compound  system  functional  remark  Hirshfeld moment of Sc [μB]  net spin moment [μB]
one Sc atom on free-standing graphene with a six-atom hole (one ring) whose 6 rim atoms are replaced by O  where it lands  r2SCAN+rVV10  the spin state depends on the k-mesh  1.71  1.79